Calculated properties

When Rh3NiCa2Sb4 in P-4m2 is calculated with r2SCAN meta-GGA, the resistivity–mean free path product along the worst axis is 36.6 ×10⁻¹⁶ Ω m².

When AlGaRh2Mg4 in P-6m2 is calculated with r2SCAN meta-GGA, the resistivity–mean free path product along the worst axis is 15.5 ×10⁻¹⁶ Ω m².

We ran r2SCAN meta-GGA on In2Pd4GdCa in P-6m2 and found that its resistivity–mean free path product along the worst axis is 22.3 ×10⁻¹⁶ Ω m².

When MoW6V in P4/mmm is calculated with r2SCAN meta-GGA, the resistivity–mean free path product along the worst axis is 10.9 ×10⁻¹⁶ Ω m².

When VPt8Zn2 in C2/m is calculated with r2SCAN meta-GGA, the resistivity–mean free path product along the worst axis is 22.5 ×10⁻¹⁶ Ω m².

We ran r2SCAN meta-GGA on Pt12Mg3Si in P4/mmm and found that its resistivity–mean free path product along the worst axis is 15.3 ×10⁻¹⁶ Ω m².

We ran r2SCAN meta-GGA on Nb5Si4 in P6_3/mcm and found that its resistivity–mean free path product along the worst axis is 21.4 ×10⁻¹⁶ Ω m².

We ran r2SCAN meta-GGA on AuPd2Mg5 in Pbam and found that its resistivity–mean free path product along the worst axis is 14.8 ×10⁻¹⁶ Ω m².

When Al2ZnAu2La in P-3m1 is calculated with r2SCAN meta-GGA, the resistivity–mean free path product along the worst axis is 20.2 ×10⁻¹⁶ Ω m².

We ran r2SCAN meta-GGA on LaPd3In2 in Pnma and found that its resistivity–mean free path product along the worst axis is 37.9 ×10⁻¹⁶ Ω m².

We ran r2SCAN meta-GGA on LaNi2Si2N in I4/mmm and found that its resistivity–mean free path product along the worst axis is 21.8 ×10⁻¹⁶ Ω m².

When Cu4CaP3 in P4/mmm is calculated with r2SCAN meta-GGA, the resistivity–mean free path product along the worst axis is 18.9 ×10⁻¹⁶ Ω m².